## NaMoCl6 (R-3)
PBEsol+DMFT results
maximum long-time d-shell magnetic moment in the paramagnetic phase: 0.891 Bohr magnetons
largest unscreened (instantaneous) d-shell local moment: 1.810 Bohr magnetons
mass enhancement factor: 1.784

## ZrSi4C2Ge3 (Imm2)
MACE-MPA-0 (machine-learned potential) results
cell volume per atom: 17.0 Å³/atom

## NiAs-type titanium monoarsenide (P63/mmc), at a pressure of 2 GPa
r2SCAN meta-GGA results
computed VBM–CBM gap: 0.00 eV

## LiAu2Sn (Fm-3m)
DFT (PBEsol) results
average DOS within approximately ±0.2 eV of the Fermi level: 0.285 states/eV per atom
direction-averaged Drude plasma frequency: 6.846 eV
⟨ρλ⟩ (orientational average): 11.24 10⁻¹⁶ Ω m²